{"formula": "tetragonal CoNiSi4", "sg": "P4/mmm", "xc": "r2SCAN", "volume [Å³ per atom]": 12.6}
{"formula": "CsZnSb", "sg": "P63/mmc", "xc": "optB86b-vdW", "volume [Å³ per atom]": 35.9}